Simulation summary

## Sn<sub>2</sub>Hg<sub>4</sub>Se<sub>3</sub>Te<sub>3</sub> in Cm
GGA-PBEsol results
DOS near E<sub>F</sub> (about ±0.4 eV): 0.300 states/eV per atom

## Mg<sub>5</sub>Se<sub>2</sub>Te<sub>3</sub> in Cm
MACE-MPA-0+D3(BJ) (machine-learned potential) results
V/N: 29.9 Å^3/atom

## CdBeSeTe in P3m1
DFT-LDA results
ΔH<sub>f</sub>: -0.21 eV per atom

## PtZrTiS<sub>6</sub>, two-dimensional crystal
r²SCAN results
electron affinity χ: 5.27 eV